With TPSS, we obtain for Ta2Y3La3O14 [Pm, monoclinic] (remark: doubtful: it includes the strain energy of another functional's geometry) a formation energy of -3.45 eV per atom.
With LDA, we obtain for Ga3InAl2Sb6 [Cm, monoclinic] (remark: doubtful: it includes the strain energy of another functional's geometry) a formation energy of -0.11 eV per atom.
With SevenNet-l3i5+D3(BJ) (machine-learned potential), we obtain for WMoS2Se2 [Pm] a formation energy of -0.80 eV per atom.
With MACE-MPA-0+D3(BJ) (machine-learned potential), we obtain for KLaC2O6 [Cm] a formation energy of -2.35 eV per atom.
With PBEsol, we obtain for Ni7Zr3HfGe6 [R-3m, rhombohedral] (remark: doubtful: it includes the strain energy of another functional's geometry) a formation energy of -0.68 eV per atom.
With TPSS, we obtain for V2NbTaO10 [P1, triclinic] (remark: doubtful: it includes the strain energy of another functional's geometry) a formation energy of -2.45 eV per atom.
Calculations on Co4AlFe3 [Im-3m] with LDA yield a formation energy of -0.13 eV per atom.
With LDA, we obtain for Ti2ZrHfSi8 [Cm, monoclinic] (remark: doubtful: it includes the strain energy of another functional's geometry) a formation energy of -0.68 eV per atom.
With PBE+D3(BJ), we obtain for AlGa5Sb3P3 [Cm, monoclinic] (remark: doubtful: it includes the strain energy of another functional's geometry) a formation energy of -0.22 eV per atom.
With revPBE, we obtain for Al2CuNiPt [P3m1, trigonal] (remark: doubtful: it includes the strain energy of another functional's geometry) a formation energy of -0.49 eV per atom.
With r2SCAN, we obtain for Mn3Pt [P63/mmc] a formation energy of 0.15 eV per atom.
Calculations on ZnMg3Ge4O12 [C2, monoclinic] with r2SCAN (remark: doubtful: it includes the strain energy of another functional's geometry) yield a formation energy of -2.21 eV per atom.
With LAK, we obtain for zinc-blende SiGe (remark: doubtful: it includes the strain energy of another functional's geometry) a formation energy of 0.04 eV per atom.
With MACE-MPA-0 (machine-learned potential), we obtain for MgGaInO4 [R3m, rhombohedral] a formation energy of -2.15 eV per atom.
With PET-OMAD-S+D3(BJ) (machine-learned potential), we obtain for In6P3SbAs2 [P31m] a formation energy of -0.09 eV per atom.
With rVV10, we obtain for FeCdBr4 [C2/m, monoclinic] a formation energy of -0.88 eV per atom.
With PBE, we obtain for thortveitite-type Lu2Si2O7 a formation energy of -3.29 eV per atom.
Calculations on Li3PSeS3 [Cm, monoclinic] with PBE+D4 yield a formation energy of -0.94 eV per atom.
Calculations on Ti3O2 [R-3c, rhombohedral] with PBE (remark: doubtful: it includes the strain energy of another functional's geometry) yield a formation energy of -2.06 eV per atom.
Calculations on MnP-type WP [Pnma, orthorhombic] with PBEsol yield a formation energy of -0.47 eV per atom.
With PBE+D3(BJ), we obtain for a freestanding sheet of MoW2S3Se3 [Cm, monoclinic] (1L) a formation energy of -0.69 eV per atom.
With PBE, we obtain for GaAlF6 [R-3, rhombohedral] a formation energy of -3.06 eV per atom.
With PBEsol, we obtain for wurtzite AlN [P63mc] (remark: doubtful: it includes the strain energy of another functional's geometry) a formation energy of -1.45 eV per atom. In the lab, it shows a formation enthalpy of -76.5 kcal/mol (298 K).
Calculations on MoSiC2 [P63mc, hexagonal] with optB88-vdW (remark: doubtful: it includes the strain energy of another functional's geometry) yield a formation energy of 0.26 eV per atom.
Calculations on Al2NiMn [P4/mmm, tetragonal] with PBEsol (remark: doubtful: it includes the strain energy of another functional's geometry) yield a formation energy of -0.46 eV per atom.
With PET-OMat-S (machine-learned potential), we obtain for Ni3Pt2Fe [P4/mmm, tetragonal] a formation energy of -0.08 eV per atom.
With WC, we obtain for RuZrSrBaO6 [Pmmm, orthorhombic] (remark: doubtful: it includes the strain energy of another functional's geometry) a formation energy of -2.76 eV per atom.
With RPBE, we obtain for ZrHfCo4Si4 [C2/m, monoclinic] (remark: doubtful: it includes the strain energy of another functional's geometry) a formation energy of -0.71 eV per atom.
With MACE-MPA-0+D3(BJ) (machine-learned potential), we obtain for SrLi4B2O6 [P42/mnm, tetragonal] a formation energy of -2.63 eV per atom.
Calculations on Mo10TiTa [I4/mmm, tetragonal] with TPSS (remark: doubtful: it includes the strain energy of another functional's geometry) yield a formation energy of -0.09 eV per atom.
Calculations on rhombohedral GeSe [R3m] with rev-vdW-DF2 yield a formation energy of -0.27 eV per atom. When GeSe (Pnma) is measured, the formation enthalpy is -50.3 kJ/mol (298.15 K).
Calculations on NiCoFe2B4 [Pm, monoclinic] with PBEsol yield a formation energy of -0.43 eV per atom.